First-principles data

With r²SCAN+rVV10, we obtain for a free-standing (100) film of 6 cation layers cut from polar orthorhombic (Pca21) HfO2 (polar axis c, with 2 HCl taken up on each face per 25 Å² cell) (remark: not checked against measurements; sensitive to the arrangement of H) a magnitude of the vacuum potential step across the slab of 0.00 eV and an ionisation potential shift relative to the clean slab (measured from the bulk valence band maximum, averaged over the two faces) of 0.77 eV.
Calculations on a free-standing (010) film of 8 cation layers cut from polar orthorhombic (Pca21) ZrO2 (polar axis c, with 2 H2O taken up on each face per 27 Å² cell) with LDA on r²SCAN+rVV10 geometries (remark: not checked against measurements; sensitive to the arrangement of H) yield a magnitude of the vacuum potential step across the slab of 0.00 eV.